[PW6B95-D3(BJ)//ωB97X-D3(BJ)] gas-phase abstraction Ru(C6H6)(chd) + CH3 → Ru(cyclo[CH2CHCHCHCHCH])(C6H6) + CH4, chd: 1,3-cyclohexadiene (remark: the same calculation in ωB97M-V missed its lab check on transition metals' reaction enthalpies): reaction enthalpy at 298 K = -92.6 kJ/mol
[r2SCAN] tetragonal (P42/nmc) HfO2 with Ga on 12.5% of the cation sites and Ta on 12.5% of the cation sites, stress-free, one quasi-random Hf24Ga4Ta4O64 cell (remark: the same calculation in r2SCAN+rVV10 missed its lab check; the tetragonal cell is distorted, and is tetragonal only on average): energy relative to the polar Pca21 phase = -4.1 meV per formula unit
[r2SCAN+rVV10 on rev-vdW-DF2 geometries] bare Cu2O(111), ordered monolayer of the phosphonic acid C7H9O3P (R-PO(OH)2 → RPO3H* + H*, R = benzyl, H* on a surface anion) (remark: this kind of calculation missed its lab check; a non-stoichiometric surface may be more stable; at one density or more, not every molecule is bonded to the surface; at one density or more, protons moved, so the layer isn't quite the equation's product; at one density or more, includes a rearrangement of the surface): packing density with the lowest energy per molecule (out of 3.23 and 4.84) = 3.23 molecules/nm²
[PBEsol ΔSCF on HSE06 geometries] nitrided SiO₂ layer on (112̄0)-oriented 4H-SiC, C atom (bonded to 4 Si at 1.91 to 1.96 Å; 0.6 Å into the 4H-SiC from the interface) in a stack (remark: atoms' shifts narrowly missed their lab check; one small model of the interface): core-level C 1s binding-energy shift (relative to the mean line inside the 4H-SiC) = 0.73 eV, initial-state part of the C 1s shift (relative to the mean line inside the 4H-SiC) = 0.62 eV, final-state (screening) part of the C 1s shift (relative to the mean line inside the 4H-SiC) = 0.11 eV
[r2SCAN] amorphous InGaZnO₄ cooled from the melt at 270 K/ps, O atom (bonded to 1 In and 2 Ga at 1.82 to 2.30 Å), melt-quench model no. 8, without defects (remark: such values missed their lab check; a learned potential made the glass): quadrupole coupling C_Q of ¹⁷O = 5.50 MHz, field-gradient asymmetry η = 0.79
[PBEsol on rescaled r2SCAN geometries] osmium (P6₃/mmc, #194), self-supporting film (orientation (0001), thickness 4.1 nm), 19-layer slab (remark: this method missed its lab check on elements' work functions): work function = 5.43 eV
[rev-vdW-DF2] CH₃CH(CH₂)NC(CH₃)NCH(CH₃)CH₃(ads) → CH₃CH(CH)NC(CH₃)NCH(CH₃)CH₃(ads) + H(ads) on CoAl(110) with mixed Al/Co termination (remark: this method missed its lab check; the program warned about an electronic state): activation barrier from the adsorbed reactant = 0.38 eV
[a collision-limit estimate on CCSD(T)//PBE0-D3(BJ)] gas-phase reaction BCl2(OH) → BCl2 + OH (remark: not checked against measurements): log10 of an upper bound on the high-pressure rate constant in s⁻¹ (200 °C) = -49.3, log10 of an upper bound on the high-pressure rate constant in s⁻¹ (300 °C) = -37.5, log10 of an upper bound on the high-pressure rate constant in s⁻¹ (400 °C) = -29.2
[r2SCAN+rVV10] Br/Cu(111) with 4.6 Br atoms nm⁻² adsorbed on the originally clean surface, removal of one surface atom as Cu(g), A = 0.66 nm² per surface cell (remark: not checked against measurements; an upper bound): removal energy (at the easiest site found, with any ligands taken from the surface) = 4.70 eV
[PBEsol ΔSCF on r2SCAN+rVV10 geometries] bare NiSi(010), in the setting Pnma, whose b is the shortest axis, surface Si atom (bonded to 4 Ni and Si, and to Si of the adsorbate; 0.2 Å above the adsorbate-free surface's top heavy atom; one of 2 alike) beside reacted SiCl2 (split into ClSi (on Ni and Si) and Cl (on Si)), coverage 0.89 per nm² (remark: its lab check passed, but had no case like this; the thin slab distorts; the surface is metastable, as it has a lower form; other products may be lower): core-level Si 2p3/2 binding energy (from the Fermi level, calibrated to one measured line) = 99.22 eV, core-level Si 2p3/2 binding-energy shift (relative to the substrate's own line) = -0.54 eV
[rev-vdW-DF2] the reaction TiCl4(g) + 5/2 SiHCl3(g) + 3/2 H2(g) → TiSi(s) + 3/2 SiCl4(g) + 11/2 HCl(g) (remark: this method missed its lab check, putting depositions too far uphill): electronic reaction energy = 4.36 eV, reaction free energy with each gas at 1 bar (200 °C) = 3.21 eV, reaction free energy with each gas at 1 bar (300 °C) = 2.98 eV, reaction free energy with each gas at 1 bar (400 °C) = 2.75 eV
[transition-state theory on ωB97M-V//r2SCAN+rVV10] methylated amorphous SiO₂ with 2.8 Si-CH₃/nm² and 1.4 OH/nm² (model of SiOCH), reaction O-H* + Ru(EtCp)2 → O-Ru(EtCp)* + EtCpH (Ru(EtCp)2 = bis(ethylcyclopentadienyl)ruthenium) at a full inhibitor layer of (dimethylamino)dimethyl(3,3,3-trifluoropropyl)silane (bound by SiMe2(C2H4CF3)(NMe2) + H* → SiC5H10F3* + C2H7N; 0.7 per nm²), 1.45 nm² surface unit cell, gas-phase pressure of 10 Pa (remark: not checked against measurements; an unconfirmed saddle; includes a rearrangement of the surface; one patch of a glass that a learned potential made; the slab may have a lower form; with estimated vibrations): log10 of the net rate per site in s⁻¹, ignoring competing reactions (150 °C) = -25.6, log10 of the net rate per site in s⁻¹, ignoring competing reactions (250 °C) = -20.8, log10 of the net rate per site in s⁻¹, ignoring competing reactions (350 °C) = -17.7
[LDA] polar o-HfO₂ with 3.12% of the cations replaced by Sr and 1.56% of the O sites left vacant as compensation, single-domain (111) epitaxial film at -1% in-plane biaxial strain, single Hf₃₁SrO₆₃ SQS, 1 ∥ long axis, 3 ∥ polarization defined relative to the fluorite phase (remark: not checked against measurements): elastic constant C11 = 429 GPa, elastic constant C22 = 396 GPa, elastic constant C33 = 382 GPa, elastic constant C23 = 135 GPa, elastic constant C13 = 141 GPa, elastic constant C12 = 176 GPa
[ωB97M(2)//PBE0-D3(BJ)] the gas-phase reaction TiCl3(NC4H8) → TiCl3 + NC4H8, NC4H8: pyrrolidino (remark: not checked against measurements): bond dissociation enthalpy at 298 K = 315.9 kJ/mol
[LDA] polar o-ZrO₂ with 6.25% of the cations replaced by Sc and 1.56% of the O sites left vacant as compensation, single-domain (001) epitaxial film at +3% in-plane biaxial strain, single Zr₃₀Sc₂O₆₃ SQS, 1 ∥ long axis, 3 ∥ polarization defined relative to the fluorite phase (remark: not checked against measurements): piezoelectric constant d33,f of a clamped film (along its normal) = -7.47 pm/V
[ωB97M-V//r2SCAN+rVV10] NiCl2(10-14), reaction Ni* + 2 Cl* + HCOOH(g) → Ni vacancy + NiCl(HCOO)(g) + HCl(g) at a top Ni atom (originally bonded to 5 Cl), 1.44 nm² cell (remark: r2SCAN+rVV10 missed its lab check on which materials etch): overall reaction energy per atom removed = 3.65 eV